Computed values

[scalar-relativistic r²SCAN] neutral C atom interacting with a neutral Tl atom in vacuum, lowest-energy spin-unrestricted solution found: number of unpaired electrons (n_α − n_β) at r = 1.1 Å = 1, number of unpaired electrons (n_α − n_β) at r = 1.2 Å = 1, number of unpaired electrons (n_α − n_β) at r = 1.3 Å = 1, number of unpaired electrons (n_α − n_β) at r = 1.4 Å = 1, number of unpaired electrons (n_α − n_β) at r = 1.5 Å = 1, number of unpaired electrons (n_α − n_β) at r = 1.6 Å = 1
[PBEsol + Landauer transport] the hcp Ru(0001) / 14.7 O atoms per nm² / CsCl-type NiAl(110) junction, listed from the bottom up, matched at 13:7 surface cells, strained by up to 1.1%, close-packed rows parallel (remark: the same calculation in r2SCAN missed its lab check on sharp joins of pure metals; an idealized interface; its magnetic state is unsure; a lower structure may exist): RA = 2.71 fΩ m², R̄ (incident from bottom Ru) = 83.0 %, average electron reflection probability on incidence from the upper NiAl = 72.3 %, Landauer G/A = 0.2864 ×10¹⁵ S/m²
[r²SCAN + Boltzmann transport with a constant mean free path] In₃Ir (space group Pnma), r2SCAN-optimized geometry with lattice parameters c < a < b (remark: this method missed its lab check; the bands' parts of the mean Hall coefficient nearly cancel, so unequal scattering could change even its sign): initial slope dρ_H/dB of the ordinary Hall resistivity for B ∥ a at 295 K (negative if electron-like) = 0.459 ×10⁻¹⁰ m³/C, initial slope dρ_H/dB of the ordinary Hall resistivity for B ∥ b at 295 K (negative if electron-like) = 2.17 ×10⁻¹⁰ m³/C, ordinary Hall coefficient R_0 in the low-field limit (T = 295 K, H ∥ c, negative for electrons) = 3.81 ×10⁻¹⁰ m³/C, direction-averaged ordinary low-field Hall coefficient R_H at 295 K (negative for electrons) = 2.14 ×10⁻¹⁰ m³/C
[harmonic transition-state theory on RPBE//rev-vdW-DF2] loss of one O atom from adsorbed HCO to the Al/Ir-terminated IrAl(110) surface, leaving CH* and O*: lg(k_fwd/s⁻¹) at 200 °C = -0.3, lg(k_fwd/s⁻¹) at 300 °C = 2.0, lg(k_fwd/s⁻¹) at 400 °C = 3.6, log₁₀(k_−1/s⁻¹), reverse step, per site with θ = 1 for each reacting adsorbate, T = 300 °C = 3.1
[RPBE on r²SCAN geometries] AlRu (space group Pm3̄m), Mg replacing Al (MgAl), chemical potentials bounded by the elemental phases or spontaneous vacancy formation, competing compounds not considered (remark: not checked against measurements): dissolution energy of Mg from bulk Mg (Ru-rich) = 0.51 eV, dissolution energy of Mg from bulk Mg (Al-rich) = 1.78 eV
[HSE06-D3(BJ)//r²SCAN+rVV10] clean Ge(001)-(2×1) with its surface layer replaced by As, reaction 2 As (top layer) → As2(g) + a dimer vacancy (desorption of a group V dimer) at the two atoms of one dimer (bare As and bare As), in-plane supercell area 2.56 nm² (remark: not checked against measurements; for the first to leave a perfect terrace; no saddle was found): E_a = 5.69 eV
[rev-vdW-DF2] adsorbed Bi atom (Bi_ad) on free-standing monolayer 1T-HfSe₂ (remark: such values missed their lab check): (+2/+1) charge transition level above the VBM = -0.04 eV, (+2/+1) charge transition level below the CBM = 0.61 eV, ε(+2/+1) vs. vacuum = -5.74 eV, (+1/0) charge transition level above the VBM = 0.18 eV, (+1/0) charge transition level below the CBM = 0.38 eV, ε(+1/0) vs. vacuum = -5.51 eV
[B2GP-PLYP-D3(BJ)//ωB97X-D3(BJ)] gas-phase dissociation Ti(NMe2)2(OH)2 → Ti(NMe2)(OH)2 + NMe2 (remark: not checked against measurements): ΔE_diss(0 K) = 3.25 eV
[rev-vdW-DF2] CH₂CCHCCH on Mo(111) (remark: this method missed its lab check): adsorption energy E_ads (negative = bound) = -5.31 eV, formation energy relative to CH₄(g) and H₂(g) = 4.06 eV
[RPBE on rescaled r²SCAN geometries] NiSi (space group Pnma), free-standing 0.8 nm diameter [010] nanowire, 14 atoms/cell, cell formula Ni₇Si₇ (remark: partly reconstructed from the ideal cut; functionals differ widely on its moments; its moments gain little, and may vanish with more k-points): DOS at E_F = 0.710 states/(eV atom)
[optB88-vdW//r²SCAN+rVV10] non-crystalline Si₃N₄ with 4.3 surface NH₂ and 4.3 surface NH per square nanometer, reaction N-[C4H8O]* + Hf(NEtMe)4 → N-Hf(NEtMe)3* + [C4H8O]NEtMe* (Hf(NEtMe)4 = tetrakis(ethylmethylamido)hafnium) at a full inhibitor layer of butanal (bound by butanal → C4H8O*; 0.9 per nm²), in-plane cell area 1.16 nm² (remark: not checked against measurements; an unconfirmed saddle; its edge-sharing tetrahedra may be unusually reactive; one patch of a glass that a learned potential made; the slab has a lower form): apparent barrier (transition state vs. separated reactants) = 0.89 eV
[r²SCAN+rVV10] tetragonal-phase (P4mm) PbTiO₃(001) with SrO-terminated SrRuO₃(001) top and bottom contacts shorted together, 17 cation planes thick, ending in TiO2, at -3% biaxial strain, cubic perovskite SrRuO3 strained to fit the film, abrupt single-domain model, at the interface that the polarization points away from (remark: not checked against measurements): interfacial Ti–Sr contact density (Ti in the film, Sr in the electrode) = 28.3 per nm², shortest distance from a film titanium atom to an electrode strontium atom = 3.39 angstrom, average Ti(film)–Sr(electrode) contact distance = 3.39 angstrom